- 3R-MoS$_{2}$, 2D sheet, number of layers: 5: HSE06@PBE (remark: doubtful) CBM depth below vacuum 4.2 eV; vs measured: MoS2 (P63/mmc): electron affinity = 4 eV
- wurtzite MgTe [P63mc], (10-10) surface, 7.9 Å film: HSE06@PBE CBM depth below vacuum 3.1 eV
- rhombohedral InSbSTe$_{2}$ [R3m], 2D sheet, thickness 1 layer: PBEsol+D3 (remark: doubtful) CBM depth below vacuum 4.9 eV
- (11$\bar{2}$0) hexagonal ZnS surface, d$_{slab}$ = 3.8 Å: PBE CBM depth below vacuum 3.1 eV; vs measured: ZnS (phase not stated): electron affinity = 3.82 eV (300 K)
- InGaS2 [P3m1], sheet, 2 layers: PBE+D3(BJ) CBM depth below vacuum 4.7 eV
- (010) monoclinic CoAs$_{2}$ surface, d$_{slab}$ = 5.8 Å: r2SCAN+rVV10 CBM depth below vacuum 4.7 eV
- (010) orthorhombic Ga$_{2}$AlPAs$_{2}$ surface [Imm2], d$_{slab}$ = 5.9 Å: PBEsol+D3 CBM depth below vacuum 5.1 eV
- (111) antifluorite Na$_{2}$Te surface, d$_{slab}$ = 16.4 Å: PBE0@PBE CBM depth below vacuum 1.3 eV
- (11$\bar{2}$0) trigonal Mg$_{2}$ZnS$_{3}$ surface [P$\bar{3}$m1], d$_{slab}$ = 5.4 Å: PBE+D3 CBM depth below vacuum 4.4 eV
- (11$\bar{2}$0) trigonal InY$_{2}$AlN$_{4}$ surface [P3m1], d$_{slab}$ = 5.4 Å: RPBE CBM depth below vacuum 2.4 eV
- SnGeO4 [P-421m], (100) surface, 6.9 Å film: PBE+D3(BJ) CBM depth below vacuum 6.1 eV
- (11$\bar{2}$0) trigonal B$_{2}$NP surface [P3m1], d$_{slab}$ = 5.8 Å: PBEsol CBM depth below vacuum 4.5 eV
- AlAs, (110) film, about 14 Å thick: r2SCAN CBM depth below vacuum 4.5 eV
- (110) zinc-blende GaSb surface [F$\bar{4}$3m], d$_{slab}$ = 8.6 Å: PBEsol CBM depth below vacuum 4.0 eV; vs measured: electron affinity = 4.06 eV (single crystal, (110) face, photoelectric threshold minus gap)
- (001) rock-salt AgCl surface [Fm$\bar{3}$m], d$_{slab}$ = 14.0 Å: r2SCAN CBM depth below vacuum 4.2 eV; vs measured: AgCl (Fm-3m): electron affinity = 3 eV
- (11$\bar{2}$0) wurtzite CdO surface, d$_{slab}$ = 3.6 Å: r2SCAN CBM depth below vacuum 4.3 eV
- (110) tetragonal Pb$_{4}$SSe$_{3}$ surface [P4/mmm], d$_{slab}$ = 9.1 Å: PBEsol CBM depth below vacuum 3.7 eV
- (110) cubic BN surface, d$_{slab}$ = 7.7 Å: LDA CBM depth below vacuum 4.6 eV; vs measured: BN (cubic, F-43m): electron affinity = -0.3 eV
- (100) monoclinic GeSi$_{3}$ surface [C2/m], H-passivated thin film, t = 12.6 Å: PBEsol CBM depth below vacuum 3.9 eV
- 1T-HfS$_{2}$, 2D sheet, number of layers: 3: PBE CBM depth below vacuum 5.2 eV
- (11$\bar{2}$0) rhombohedral Ga$_{4}$P$_{2}$AsSb surface [R3m], d$_{slab}$ = 10.0 Å: PBE CBM depth below vacuum 4.2 eV
- (10$\bar{1}$0) hexagonal LiBaBi surface [P$\bar{6}$2m], d$_{slab}$ = 14.5 Å: PBEsol CBM depth below vacuum 2.2 eV
- (001) cubic Na$_{3}$SbS$_{4}$ surface [I$\bar{4}$3m], d$_{slab}$ = 7.1 Å: HSE06@PBE CBM depth below vacuum 3.9 eV
- (010) orthorhombic Ga$_{3}$P$_{2}$As surface [Imm2], d$_{slab}$ = 17.5 Å: LDA CBM depth below vacuum 4.5 eV